Computed values

formula, case, theory, remark, "core-level N 1s binding energy (from the vacuum level of the adsorbate-free surface, calibrated to one measured line) [eV]", core-level N 1s binding-energy shift (relative to the substrate's own line) [eV], initial-state part of the N 1s shift (relative to the substrate's own line) [eV], final-state (screening) part of the N 1s shift (relative to the substrate's own line) [eV]
β-Si3N4 (0001) with surface densities of 6.0 nm⁻² for NH2 and 6.0 nm⁻² for NH, "N atom (in ClH7HfN3Si; bonded to H, Si and Hf) of the adsorbed product of the step Hf-N-H* + SiH2Cl2 → Hf-N-SiH2Cl* + HCl (earlier: HfCl4 binds at N-H and loses Cl as HCl, then NH3 replaces the grafted group's Cl with NH2, releasing HCl (three times)), coverage 0.67 per nm²", r2SCAN ΔSCF on r2SCAN+rVV10 geometries, "its lab check passed, but had no case like this; the product may have lower forms", 399.91, -0.51, -0.75, 0.24